Computed values

Crystal	Symmetry	Case	Functional	Remark	Result	observed
diamond-cubic Ge	Fd-3m	neutral Cu interstitial, 32-atom cell, from the pure elements	BLYP	doubtful: it includes the strain energy of another functional's geometry	ΔE<sub>f</sub> 2.67 eV	-
In<sub>4</sub>Ga<sub>2</sub>Al<sub>2</sub>SbAs<sub>7</sub>	Amm2, no. 38	-	MACE-MPA-0 (machine-learned potential)	-	E<sub>f</sub> -0.28 eV atom⁻¹	-
TiVMo<sub>2</sub>O<sub>8</sub>	P-1, no. 2	-	PBEsol	-	E<sub>f</sub> -2.32 eV atom⁻¹	-
Sn3Te2	P21/m	(010) surface, 4.0 Å film	PBEsol	-	ionization potential 4.68 eV	-
CoNi<sub>3</sub>GeSi<sub>3</sub>	Pm, no. 6	Ge<sub>Ni</sub><sup>0</sup> (next to 2 Co, 2 Ge, 2 Ni and 4 Si), 32-atom cell, μ<sub>i</sub> = μ<sub>i</sub>(pure element)	PBEsol	-	ΔE<sub>f</sub> 2.76 eV	-
CrAs	Pnma	(100) surface, 11.2 Å film	PBEsol	doubtful: the cells may differ in a second way, such as a distortion that only some of them made, so their differences needn't come from the stated change	WF 4.94 eV	-
AlIn<sub>3</sub>N<sub>4</sub>	Pm-3m, no. 221	-	PBE	doubtful: it includes the strain energy of another functional's geometry	E<sub>f</sub> -0.04 eV atom⁻¹	-
chalcopyrite LiInTe2	I-42d	-	HSE06	-	calculated E<sub>g</sub> (direct) 2.138 eV	band gap = 1.46 eV (chalcopyrite)
TiPd<sub>2</sub>Ag	Pmmn, no. 59	(100)-oriented surface, 4.6 Å thick	PBE	-	WF 4.75 eV	-
IrCuAl<sub>4</sub>	R-3m, no. 166	Fe<sub>Ir</sub>, on 1 of 4 sublattice sites	PBE	-	density of states within about 0.4 eV of the Fermi energy 0.412 states/eV per atom	-
InAl<sub>2</sub>AsBi<sub>2</sub>	Cm, no. 8	(010)-oriented surface, 6.7 Å thick	r2SCAN	-	electron affinity 4.47 eV	-
Ru<sub>2</sub>CoPtAl<sub>4</sub>	P4/mmm, no. 123	(110)-oriented surface, 8.4 Å thick	PBEsol	-	density of states within about 0.2 eV of the Fermi energy 0.702 states/eV per atom	-
Pt2AuAg	C2/m	-	PET-OMAD-S (machine-learned potential)	-	frequency of the lowest Γ-point optical mode (negative values denote imaginary frequencies) 68.85 cm-1	-
Bi2TeSSe	-	sheet	PBEsol	-	calculated band-gap energy 0.98 eV	-
KC	Immm, no. 71	(100)-oriented surface, 4.7 Å thick	PBE+D3	-	calculated band-gap energy 2.92 eV	-
1T-titanium(IV) selenide	-	2D form, 4 layers thick	LDA (VWN)	-	density of states within about 0.2 eV of the Fermi energy 0.323 states/eV per atom	-